Computed values

With DD-r2SCAN, we obtain for the Bi-P pair (Bi_Ge–P_Ge) in alpha-germanium (net spin moment: 1 μB for charge +1, 0 μB for charge 0) (remark: one charge is never the lowest (negative U); it has rearranged away from the named sites; one vibration describes it poorly; such barriers missed their lab check, and real ones can be far lower) a classical hole capture barrier at charge 0 from the configuration coordinate diagram of 0.09 eV. Calculations on interstitial Ta in beta-Si3N4 in P63/m (net spin 0 μB at charge -1 and 1 μB at charge -2, in a metastable form at charge -1) with r2SCAN meta-GGA (remark: one charge is never the lowest (negative U); a lower electronic state was found; the same atoms are lower as another defect; such barriers missed their lab check, and real ones can be far lower) yield a classical barrier to electron trapping by the defect in charge state -1, from configuration-coordinate curves of 0.63 eV and a Marcus barrier for conduction-band electron capture by the -1 charge state of 0.61 eV. Calculations on the C-La pair (C_O–La_Hf) in monoclinic hafnium dioxide in P2₁/c (O site type: 4 × Hf at mean 2.20 Å, spin polarization 0 μB at q = -1 and 1 μB at q = -2, metastable minimum used for q = -1) with HSE06 hybrid DFT (remark: a lower electronic state was found; the host also self-traps holes; such barriers missed their lab check, and real ones can be far lower) yield a classical hole capture barrier at charge -2 from the configuration coordinate diagram of 1.10 eV and a Marcus barrier for hole capture in charge state -2 of 0.96 eV. With HISS, we obtain for the P-vacancy pair (P_Si–V_Si) in 4H-silicon carbide (hk configuration on the Si sublattice, M = 2 μB (q = +1) and 3 μB (q = 0), metastable geometry in the +1 charge state) (remark: the same atoms are lower as another defect; may be a broken-symmetry spin state; the spin is unsure; such barriers missed their lab check, and real ones can be far lower) a classical hole capture barrier at charge 0 from the configuration coordinate diagram of 0.39 eV and a Marcus barrier for hole capture in charge state 0 of 0.48 eV. With r2SCAN meta-GGA, we obtain for a Mg vacancy (V_Mg) in cubic magnesia in Fm3̄m (net spin moment: 1 μB for charge -1, 0 μB for charge -2) (remark: less sure for a partly filled level; from an extrapolated curve; such barriers missed their lab check, and real ones can be far lower) a classical hole capture barrier at charge -2 from the configuration coordinate diagram of 0.01 eV and a Marcus barrier for hole capture in charge state -2 of 0.00 eV. With HSE06 hybrid DFT, we obtain for the Cu interstitial (Cuᵢ) in zinc-blende SiGe in F4̄3m (atomically ordered alloy, net magnetization 0 μB/cell (q = +1), 1 μB/cell (q = 0)) (remark: such barriers missed their lab check, and real ones can be far lower) a classical barrier to electron trapping by the defect in charge state +1, from configuration-coordinate curves of 0.97 eV and a Marcus barrier for conduction-band electron capture by the +1 charge state of 0.47 eV. Calculations on Br on O's site in bixbyite In2O3 in Ia-3 (net spin 1 μB at charge +2 and 0 μB at charge +1) with r2SCAN meta-GGA (remark: one charge would lose its carrier to a band; such barriers missed their lab check, and real ones can be far lower) yield a classical barrier to electron trapping by the defect in charge state +2, from configuration-coordinate curves of 0.17 eV. With DD-r2SCAN, we obtain for the W interstitial (Wᵢ) in zinc-blende gallium(III) arsenide (net spin moment: 1 μB for charge +1, 0 μB for charge 0) (remark: such barriers missed their lab check, and real ones can be far lower) a classical barrier to electron trapping by the defect in charge state +1, from configuration-coordinate curves of 0.14 eV, a Marcus barrier for conduction-band electron capture by the +1 charge state of 0.09 eV and a Marcus barrier for hole capture in charge state 0 of 0.79 eV.